[transition-state theory with Eckart tunneling on PBE0-D3(BJ)//ωB97X-D3(BJ)] the gas-phase ligand exchange SiH2Cl2 + SiH2Cl2 → SiHCl3 + SiH3Cl (remark: not checked against measurements): log10 k_HPL at 100 °C (k in cm³/molecule/s) = -36.5, log10 k_HPL at 200 °C (k in cm³/molecule/s) = -31.8, log10 k_HPL at 300 °C (k in cm³/molecule/s) = -28.7, log10 k_HPL at 400 °C (k in cm³/molecule/s) = -26.6
[PBEsol + Landauer transport] Cl at the Σ3(112)[11̄0] symmetric tilt GB in fcc Ir, dopant on Ir site, 1.38 dopant atoms/nm² (remark: the same calculation in r2SCAN missed its lab check on pure metals' clean boundaries; may not be converged): solute contribution to the specific grain boundary resistance = 0.051 fΩ m², RA product = 0.614 fΩ m², mean electron reflection probability = 55.3 %, area-normalized Landauer conductance = 0.8999 ×10¹⁵ S/m²
[PBEsol ΔSCF on r2SCAN+rVV10 geometries] Si(100)-(2×1) with two F atoms per dimer, one at each end, O atom (bonded to Mo, and to Si of the surface) of intact adsorbed MoO2Cl2, 0.85 nm⁻² coverage (remark: its lab check passed, but had no case like this; a bond of the surface opens; less sure, as electrons probably drifted into a level that the hole pulls down): O 1s XPS peak position on a binding-energy scale zeroed at the adsorbate-free surface's vacuum level and calibrated with one measured line = 536.93 eV
[r2SCAN ΔSCF on r2SCAN+rVV10 geometries] CoSi₂(111) (bare, Si-Co-Si termination), surface Si atom (bonded to 3 Co, and to O of the adsorbate; level with the adsorbate-free surface's top heavy atom) beside intact adsorbed NO, 0.91 nm⁻² coverage (remark: its lab check passed, but had no case like this): silicon 2p3/2 electron binding energy below the Fermi level after calibration against a single experimental peak = 99.48 eV, ΔBE(Si 2p3/2) vs. the substrate peak = 0.09 eV, initial-state contribution to the Si 2p3/2 core-level shift relative to the substrate peak = 0.16 eV, final-state relaxation term in BE(Si 2p3/2) − BE(substrate Si 2p3/2) = -0.07 eV
[DFT-HSE06] C (Fd3̄m), substitutional Zn (Zn_C), lowest formation energy configuration for each q: (-2/-1) charge transition level above the VBM = 3.03 eV, shift per unit pressure of the (-1/-2) defect level measured from the valence band edge, E_T − E_V = 2 meV/GPa, d[E_C − ε(-1/-2)]/dP = 3 meV/GPa
[DFT-HSE06] bixbyite Y₂O₃, interstitial Zn (Znᵢ) (remark: a lower state may be missing; the guest may have taken a host atom's site; a charge may not be stable; the host's gap may be too narrow; this method missed its lab check): (-2/-1) charge transition level above the VBM = 4.99 eV, (-2/-1) charge transition level below the CBM = 0.66 eV
[r2SCAN + harmonic transition-state theory] near-interfacial V_O in an amorphous Al₂O₃/InGa₃Zn₂O₈ bilayer, both layers amorphous, 2.3 Å into the amorphous InGa3Zn2O8 from interface 2, total charge +1, reaction: H in the O vacancy → the vacancy + H on a nearby anion (remark: one path at one site in one model; only H's modes are counted; no tunnelling; not checked against measurements): forward H/D kinetic isotope effect at 125 °C = 2.1, forward H/D kinetic isotope effect at 400 °C = 1.7
[r2SCAN+rVV10//rev-vdW-DF2] BBB surface species on a RuAl(100) slab with aluminum termination (remark: the same calculation in rev-vdW-DF2 missed its lab check): formation energy (reference species: BH₃(g), H₂(g)) = -0.95 eV
[TASK] amorphous In-Sn-Zn oxide (In:Sn:Zn = 4:1:1) (remark: a learned potential made the glass; not checked against measurements): average conduction-band electron effective mass = 0.244 m0
[B3LYP-D4/C-PCM] the second transition state in the aqueous cleavage of the Ga-P bond of Ga(OH)2(H2O)-PH2 (a cluster model of GaP) by HF, no further explicit waters, etchant at 1 mol/L, a path on which the metal first binds the new group; at this point: 2 H transfers: Ga–P(leaving group) distance = 2.365 Å, imaginary frequency (absolute value) = 1252 cm-1
[r2SCAN-D4//ωB97X-D3(BJ)] gas-phase ion-pair formation e⁻ + ZrF4(NCMe) → ZrF4⁻ + MeCN⁺ + e⁻, NCMe: acetonitrile (remark: not checked against measurements): thermodynamic energy threshold E_thr at 0 K = 11.85 eV
[PBEsol at r2SCAN's lattice] monoclinic HfO2 (P21/c), C on O's site next to In on Hf's site, charge +3, at a 3-fold site of O, C1 symmetry (remark: the structure may be metastable in r2SCAN): mean separation of the defect's carbon atom from 3 neighbouring oxygen atoms = 1.415 Å
[r2SCAN+rVV10] originally unterminated anatase TiO₂(101) in which 1.7 oxygen atoms per nm² have each been exchanged for 2 bromine, A = 1.16 nm² per surface cell: broken backbonds per supercell = 0.0
[ωB97M-V with measured sublimation enthalpies] the reaction Mo(acac)3(g) + 1/4 Al(CH3)3(g) → Mo(s) + 1/4 Al(acac)(CH3)2(g) + 5/2 CH3CHCHC(CH3)O(g) + 3/2 CO2(g), acac: acetylacetonate (remark: this method missed its lab check): ΔH(298 K) of reaction = 0.93 eV
[r2SCAN on HSE06 geometries] alpha-Al₂O₃ (R3̄c), Ge replacing Al paired with interstitial H (Ge_Al–Hᵢ), charge +1, spin 1/2, about C1 symmetry, nucleus: O with 3 Al at 1.85 to 1.96 Å and 1 Ge at 2.14 Å, 2.14 Å from the atom with the most spin (remark: this charge is never the stable one; in a test radical the isotropic part was over 25% off the all-electron value): isotropic hyperfine interaction with the oxygen-17 nucleus = -72.3 MHz, anisotropic ¹⁷O hyperfine coupling constant b (A∥ = a + 2b) = -14.2 MHz
[rev-vdW-DF2] bare Cu(111), ordered monolayer of the carboxylic acid C9H18O2 (R-COOH → RCOO* + ½ H2, R = octyl), 3.64 molecules per nm², 1 per cell (remark: this kind of calculation missed its lab check; such changes were mostly too negative): WF shift vs. uncoated substrate = -0.96 eV